Calculations on MoO2Cl2 adsorbed on a full inhibitor layer of (dimethylamino)trimethylsilane (bound by SiMe3(NMe2) + H* → SiC3H9* + C2H7N; 0.7 per nm²) on methylated amorphous SiO2 (a model of SiOCH), with 2.8 Si-CH3 and 1.4 OH per nm² (1.45 nm² cell, gas at 10 Pa) with transition-state theory on ωB97M-V//r2SCAN+rVV10 (remark: not checked against measurements; one patch of a glass that a learned potential made; the slab may have a lower form; with estimated vibrations) yield a common logarithm of the fraction of sites occupied by the intact molecule at equilibrium at 400 °C, disregarding reactions of -9.7.